DFT results

[PBEsol] WO₂F₂, sheet: vacuum work function = 9.0 eV
[r2SCAN+SOC] PtGe₂ [#58], (110) facet, 16.9 Å slab: vacuum work function = 4.4 eV
[LDA] Ni3Ga2Al [P-3m1], (11-20) surface, 8.1 Å film: vacuum work function = 4.9 eV
[HSE06] La₂NiSb [#62], (010) facet, 11.2 Å slab: vacuum work function = 3.1 eV
[SOGGA] Ti₂SnN, (11-20) film, thickness t ≈ 8 Å (ordered-cell indices), Pb substitution at the outermost Sn sites: vacuum work function = 3.5 eV
[LDA] AgMnSe2 [R3m], (11-20) surface, 3.7 Å film (remark: not the ground state): vacuum work function = 5.0 eV
[r2SCAN+SOC] Ag₃Te [#194], (10-11) facet, 10.6 Å slab: vacuum work function = 4.5 eV
[PBEsol] Ru₅Co₂ [#166], (11-20) facet, 6.6 Å slab: vacuum work function = 4.5 eV
[PBEsol] ordered Mn₂Ga₀.₅Al₀.₅, (100) film, ~8 Å thick ({110} of the parent tetragonal lattice), outermost Al replaced by In (remark: doubtful): vacuum work function = 4.7 eV
[r2SCAN] ordered GaAs₀.₅Sb₀.₅ [#4], (100) facet, 11.4 Å slab: vacuum work function = 4.6 eV
[PBEsol] V₂CrMn [#225], (110) facet, 4.0 Å slab: vacuum work function = 4.7 eV
[PBEsol] CrRh₂, (10-10) film, roughly 12 angstroms thick: vacuum work function = 4.9 eV
[HSE06] HfFeRhAl, (110) film, roughly 9 angstroms thick (remark: doubtful): vacuum work function = 4.2 eV
[LDA] Mg₃Y₂Sc [#123], (110) facet, 7.8 Å slab: vacuum work function = 3.1 eV
[HSE06] Au2Sn [I4/mmm], (101) surface, 17.0 Å film: vacuum work function = 4.2 eV
[WC] LuAu₃ [#59], (100) facet, 4.9 Å slab: vacuum work function = 4.2 eV
[HSE06] CoPt₂Ni₃ [#156], (11-20) facet, 6.6 Å slab: vacuum work function = 4.5 eV
[PBEsol] La₃RuTe [#12], (010) facet, 6.5 Å slab: vacuum work function = 2.9 eV
[HSE06] Pd₃AuZn₄ [#123], (110) facet, 8.2 Å slab: vacuum work function = 4.5 eV
[HSE06] IrRh₃ [#47], (110) facet, 6.6 Å slab: vacuum work function = 5.0 eV
[LDA] YIr2O6 [P-31m], (11-20) surface, 7.8 Å film (remark: not the ground state; doubtful): vacuum work function = 5.5 eV
[v2-sregTM] InGaTe, (11-20) film, about 8 Å thick, with scandium in place of the outermost indium: vacuum work function = 4.6 eV
[r2SCAN] Cr3Co [Cmcm], (001) surface, 6.0 Å film (remark: doubtful): vacuum work function = 4.8 eV
[r2SCAN] LaCuZnGa₂ [#119], (100) facet, 4.3 Å slab: vacuum work function = 3.9 eV